Computed values

monoclinic magnesium metasilicate in C2/m, monoclinic by DFT (LDA) → directional harmonic mean hole mass ⟨1/m_h*⟩⁻¹ 2.598 mₑ